Calculated properties

Formula & System & Functional & Remark & Isotropic ²⁹Si hyperfine parameter A$_{iso}$ [MHz] & Anisotropic ²⁹Si hyperfine constant b (A∥ = a + 2b) [MHz] \\
\hline
c-Si & interstitial Cr atom, charge +1, spin 5/2, about Td symmetry, nucleus: Si with 4 Si at 2.33 to 2.42 Å and 1 Cr at 2.47 Å, 2.47 Å from the atom with the most spin, mean of 4 alike & PBEsol on HSE06 geometries & the isotropic part lacks core polarization & 4.30 & 1.13 \\